Simulation summary

Task: estimate the RPBE ΔSCF on r2SCAN+rVV10 geometries result for a Ni atom (in C3NiO3; bonded to 3 C, and to 3 Ir of the surface) of the adsorbed product of the step Ni(CO)4 → Ni(CO)3* + CO* on clean Ir(111) surface (surface concentration Γ = 0.98 nm⁻²) (remark: not checked against measurements; the product may have lower forms; less sure for a transition metal in a compound).
Answer: XPS chemical shift of Ni 2p3/2 vs. Ni bonded to 4 C in Ni(CO)4(g) (adsorbate-free surface work function added) -3.32 eV

Task: estimate the HSE06 ΔSCF on r2SCAN+rVV10 geometries result for a Ni atom (in C5H5Ni; bonded to 5 C, and to O of the surface) of the adsorbed product of the step O-H* + NiCp2 → O-Ni(C5H5)* + CpH on (101) face of alpha-cristobalite SiO2 carrying 4.9 hydroxyls per square nanometre as single silanols (surface concentration Γ = 0.61 nm⁻²) (remark: not checked against measurements; the product may have lower forms; less sure, as electrons probably drifted into a level that the hole pulls down; about the mean of a spin-split line; functionals disagree widely; less sure for a transition metal in a compound).
Answer: Ni 2p3/2 binding energy shift relative to Ni bonded to 4 C in gas-phase Ni(CO)4 -0.22 eV

Task: estimate the PBEsol ΔSCF on r2SCAN+rVV10 geometries result for a surface Ni atom (bonded to 4 Si, and to N of the adsorbate; 0.2 Å above the adsorbate-free surface's top heavy atom; one of 2 alike) beside intact adsorbed Sn(NMe2)4 on NiSi(010) (clean surface, Pnma indexing, b = shortest axis) (surface concentration Γ = 0.44 nm⁻²) (remark: its lab check passed, but had no case like this; the thin slab distorts; the surface is metastable, as it has a lower form; at best metastable, as a reacted form is lower).
Answer: Ni 2p3/2 binding energy shift relative to the substrate peak -0.69 eV

Q: What does RPBE ΔSCF on r2SCAN+rVV10 geometries give for a surface Ni atom (bonded to 9 Ni, and to C of the adsorbate; 0.1 Å above the adsorbate-free surface's top heavy atom; one of 4 alike) beside the adsorbed product of the step CoCp(CO)2 → Co(C5H5)(CO)* + CO* on clean Ni(111) surface (surface concentration Γ = 1.20 nm⁻²) (remark: its lab check passed, but had no case like this; the product may have lower forms; about the mean of a spin-split line)?
A: The Ni 2p3/2 binding energy shift relative to the substrate peak is 0.05 eV.